Q: What does r²SCAN, from the Fermi surface give for BaNi2Ge2 (Pnma, orthorhombic)?
A: The mean plasma frequency is 2.38 eV.

Q: What does r²SCAN, from the Fermi surface give for CaCu4Be (P-6m2, hexagonal)?
A: The mean plasma frequency is 6.03 eV.

Q: What does r²SCAN, from the Fermi surface give for NiAs-type NiBi?
A: The mean plasma frequency is 6.39 eV.

Q: What does r²SCAN, from the Fermi surface give for BaIr2P2 (I4/mmm, tetragonal)?
A: The mean plasma frequency is 4.34 eV.

Q: What does r²SCAN+rVV10, from the Fermi surface give for Sr3Hg2 (P4/mbm, tetragonal)?
A: The mean plasma frequency is 2.90 eV.

Q: What does r²SCAN+rVV10, from the Fermi surface give for ScRuP (P-62m, hexagonal)?
A: The mean plasma frequency is 4.15 eV.

Task: estimate the r²SCAN, from the Fermi surface result for Rh2GaAl (P4/mmm).
Answer: mean plasma frequency 4.95 eV

Q: What does PBE, from the Fermi surface give for ThPdAg (I4/mmm, tetragonal)?
A: The mean plasma frequency is 3.50 eV.

Q: What does r²SCAN+rVV10, from the Fermi surface give for NaAg5Se (P4/nmm)?
A: The mean plasma frequency is 4.25 eV.

Task: estimate the PBE, from the Fermi surface result for K2VMo5S6 (Pm, monoclinic).
Answer: mean plasma frequency 1.71 eV

Task: estimate the r²SCAN+rVV10, from the Fermi surface result for BaSi6 (Cmcm).
Answer: mean plasma frequency 4.39 eV

Task: estimate the r²SCAN, from the Fermi surface result for D024 HfPt3.
Answer: mean plasma frequency 2.07 eV

Q: What does r²SCAN, from the Fermi surface give for ScHf2Si2 (P4/mbm, tetragonal)?
A: The mean plasma frequency is 2.78 eV.

Q: What does r²SCAN+rVV10, from the Fermi surface give for NdPd2As2 (I4/mmm, tetragonal)?
A: The mean plasma frequency is 4.41 eV.

Task: estimate the r²SCAN, from the Fermi surface result for ScCd7 (Cmcm).
Answer: mean plasma frequency 4.22 eV

Q: What does r²SCAN, from the Fermi surface give for Mn2Cu4GaAl (R-3m, rhombohedral)?
A: The mean plasma frequency is 6.86 eV.

Q: What does r²SCAN+rVV10, from the Fermi surface give for parkerite-type Pd3Bi2Se2?
A: The mean plasma frequency is 3.52 eV.

Q: What does r²SCAN+rVV10, from the Fermi surface give for Zr5TlSb2 (I4/mcm)?
A: The mean plasma frequency is 2.59 eV.

Task: estimate the r²SCAN+rVV10, from the Fermi surface result for BaBi3 (Pm-3m).
Answer: mean plasma frequency 6.40 eV

Task: estimate the r²SCAN, from the Fermi surface result for Ta2FeH2 (I4/mmm, tetragonal).
Answer: mean plasma frequency 3.57 eV

Task: estimate the r²SCAN+rVV10, from the Fermi surface result for AlB2-type ThAl2.
Answer: mean plasma frequency 2.10 eV

Q: What does a sum over the Fermi surface (r²SCAN on LDA's structure, without spin-orbit coupling) give for Ni3GaTe2 (P63/mmc)?
A: The mean plasma frequency is 4.18 eV, the smallest principal plasma frequency is 2.00 eV, the ħω_p (largest principal component) is 4.92 eV, the √⟨v_F²⟩ is 4.43 10⁵ m/s, the resistivity–MFP product is 13.9 10⁻¹⁶ Ω m² and the resistivity–mean free path product along the most favorable axis is 10.2 10⁻¹⁶ Ω m².

Q: What does r²SCAN+rVV10, from the Fermi surface give for Ca2Si2I (R-3m)?
A: The mean plasma frequency is 4.18 eV.

Q: What does r²SCAN+rVV10, from the Fermi surface give for Nb2BCl2 (P-3m1)?
A: The mean plasma frequency is 3.97 eV.